Computed values

DFT (PBEsol) gives a 2D sheet of PbGeCTe (-1% in-plane biaxial strain) (remark: doubtful) a work function φ of 3.2 eV.
LDA+U gives a 2D sheet of TaMoO4 a work function φ of 7.7 eV.
DFT-LDA gives a 2D sheet of TeMoO6 (remark: doubtful) a work function φ of 9.6 eV.
DFT (PBEsol) gives a 2D sheet of GaSbSeTe2 (remark: doubtful) a work function φ of 4.4 eV.
BLYP predicts that a 2D sheet of Nb2ReS6 has a work function φ of 5.4 eV.
DFT (PBE) predicts that a 2D sheet of Re3S4Se2 has a work function φ of 4.2 eV.
revPBE gives a 2D sheet of ZrVP2Cl2 (remark: doubtful) a work function φ of 4.9 eV.
DFT (r2SCAN) predicts that a 2D sheet of HfZrSn2Te8 (+1.5% in-plane biaxial strain) has a work function φ of 5.3 eV.
DFT (r2SCAN) predicts that a sheet of HfSnS2Se2 (on the lattice of HfTiS2Se2) (remark: doubtful) has a work function φ of 5.5 eV.
DFT (PBEsol) predicts that a sheet of TiSiTe has a work function φ of 4.8 eV.
BLYP gives a sheet of Zr2VSe6 a work function φ of 5.2 eV.
DFT (PBEsol) gives a 2D sheet of ZrSnSe4 (+2% in-plane uniaxial strain perpendicular to the shortest lattice vector, other dimensions fixed) a work function φ of 5.8 eV.
DFT (PBEsol) gives a 2D sheet of HfMoTe4 (+1.6% in-plane biaxial strain) a work function φ of 5.2 eV.
revPBE+D3(BJ) predicts that a 2D sheet of elemental silicon has a work function φ of 4.7 eV.
PW91 gives a 2D sheet of carbon (+1% in-plane uniaxial strain perpendicular to the shortest lattice vector, other dimensions fixed) a work function φ of 4.5 eV.
DFT (r2SCAN) predicts that a sheet of FeSe (remark: doubtful) has a work function φ of 4.5 eV.